{"formula": "Ba2SnAs2", "sg": "P4/mbm", "xc": "DFT-HSE06", "theoretical energy band gap [eV]": 0.00}
{"formula": "Ca2AtBr3", "sg": "R-3m", "xc": "r2SCAN shifted to the HSE06 gap with spin–orbit coupling", "refractive index for 589 nm light polarised normal to the c axis": 1.90, "refractive index along the c axis at 589 nm": 1.89}
{"formula": "ZnGeF6", "sg": "Fm-3m", "xc": "DFT-r2SCAN", "C11 [GPa]": 208, "C12 [GPa]": 45.5, "C44 [GPa]": 23.0}
{"formula": "Fe3Ir3Si2", "sg": "R3m", "xc": "DFT-r2SCAN", "Fermi-level density of states [per eV per atom]": 0.49}
{"formula": "HgVSeS", "sg": "R3m", "xc": "r2SCAN+rVV10", "magnetization M [μB/atom]": 0.23}
{"formula": "Ti2Rh5Sn", "sg": "Pbam", "xc": "DFT-r2SCAN", "Fermi-level density of states [per eV per atom]": 0.38}
{"formula": "Ce2IrPdGe4", "sg": "Amm2", "xc": "DFT-r2SCAN", "dNN(Ir–Ge) [angstrom]": 2.40, "dNN(Pd–Ge) [angstrom]": 2.45, "dNN(Ce–Ge) [angstrom]": 3.23}
{"formula": "Mg2Pt2Al3", "sg": "C2/m", "xc": "DFT-r2SCAN", "Fermi-level DOS including spin-orbit effects [per eV per atom]": 0.24, "cohesive energy with SOC [eV per atom]": 4.32}
{"formula": "Sc2AgAl", "sg": "P4/mmm", "xc": "DFT-r2SCAN", "Vzz(Al) [×10²¹ V/m²]": -1.58, "EFG asymmetry (Al)": 0.00, "absolute value of eQV_zz/h at the aluminum nucleus [MHz]": 5.58, "highest-frequency Al NQR line [MHz]": 1.68}
{"formula": "K3CuMg2Cl9", "sg": "C2/m", "xc": "r2SCAN shifted to the HSE06 gap", "static index of refraction (electronic only)": 1.71, "ε∞": 2.92, "refractive index at a wavelength of 589 nm": 1.76, "long-wavelength birefringence": 0.053, "birefringence Δn at 589 nm": 0.075, "photon energy at which the direct absorption coefficient reaches 1 μm⁻¹ [eV]": 3.01}
{"formula": "ordered LaCu2Ga1.5Al0.5", "sg": "P-4m2", "xc": "DFT-r2SCAN", "B0 [GPa]": 93}
{"formula": "Y2Zr3Zn2", "sg": "R3m", "xc": "DFT-r2SCAN", "Re εr at 633 nm wavelength": 0.23, "ε2 at 633 nm": 26}
{"formula": "ordered MgTe0.75Se0.25", "sg": "R3m", "xc": "r2SCAN with spin–orbit coupling", "spin-splitting energy ΔE (VB) [meV]": 0.00, "magnitude of the conduction-band spin splitting [meV]": 0.00}
{"formula": "KAg2RhCl6", "sg": "R-3", "xc": "r2SCAN+rVV10", "theoretical energy band gap [eV]": 1.89}
{"formula": "WPdAu", "sg": "P4/nmm", "xc": "DFT-r2SCAN", "W 5d electron count per atom (filled states)": 4.9, "centroid of the occupied W 5d PDOS (EF = 0) [eV]": -3.12, "Pd 4d electron count per atom (filled states)": 9.2, "centroid of the occupied Pd 4d PDOS (EF = 0) [eV]": -3.58, "Au 5d electron count per atom (filled states)": 9.7, "centroid of the occupied Au 5d PDOS (EF = 0) [eV]": -4.26}
{"formula": "NdCuSn", "sg": "P63mc", "xc": "DFT-r2SCAN", "V/N [Å³/atom]": 23.2}
{"formula": "NiZnGa4", "sg": "P4/mcc", "xc": "DFT-r2SCAN", "reflectance (λ = 450 nm) [%]": 71, "reflectance (λ = 550 nm) [%]": 73, "reflectance (λ = 633 nm) [%]": 75, "reflectance (λ = 650 nm) [%]": 75}
{"formula": "Ti2CrMnIr2Al2", "sg": "P-4m2", "xc": "DFT-r2SCAN", "Néel point [K]": 471, "molecular-field ordering temperature [K]": 661, "Weiss temperature [K]": -286, "magnon bandwidth [meV]": 133, "max. magnon speed [km s⁻¹]": 53, "minimum spin-wave velocity [km s⁻¹]": 40}
{"formula": "SrBi2Se4", "sg": "R-3m", "xc": "r2SCAN+rVV10", "density of states effective mass for electrons [m_0]": 0.29, "conduction band effective density of states Nc at room temperature [cm^-3]": 4e+18, "energy separation between the two lowest conduction bands [eV]": 0.32, "mh* [m_0]": 0.72, "density of states effective mass of holes [m_0]": 0.71, "valence-band effective DOS at room temperature [cm^-3]": 1.5e+19}
{"formula": "Rb2NaAlSb2", "sg": "Ibam", "xc": "r2SCAN+rVV10", "absolute value of eQV_zz/h at the sodium nucleus [MHz]": 2.20, "highest-frequency Na NQR line [MHz]": 1.11, "Vzz(Al) [×10²¹ V/m²]": 0.21, "EFG asymmetry (Al)": 0.41, "absolute value of eQV_zz/h at the aluminum nucleus [MHz]": 0.761, "highest-frequency Al NQR line [MHz]": 0.221}
{"formula": "C4H2CdN2O2", "sg": "C2/c", "xc": "r2SCAN+rVV10 shifted to the HSE06 gap", "photon energy at which the direct absorption coefficient reaches 1 μm⁻¹ [eV]": 3.20, "theoretical absorption onset relative to the band gap [eV]": 0.09, "photon energy at which the direct absorption coefficient reaches 10 μm⁻¹ [eV]": 3.66, "α_dir(589 nm) [per μm]": 0.00, "ideal solar cell efficiency for a 0.5 μm thick absorber with direct absorption only [%]": 2.7}
{"formula": "Ca2MgIr3", "sg": "P63/mmc", "xc": "DFT-r2SCAN", "crystal density [g/cm³]": 10.2}
{"formula": "Sr2Pd4InSn3", "sg": "P-4m2", "xc": "DFT-r2SCAN", "absorptive part of the interband relative permittivity at 3 eV": 5.2, "absorptive part of the interband relative permittivity at 5 eV": 5.9}
{"formula": "Al2SiSe", "sg": "I-42d", "xc": "DFT-r2SCAN", "me* (∥ ab) [m_0]": 0.46, "electron effective mass along the c axis [m_0]": 0.39}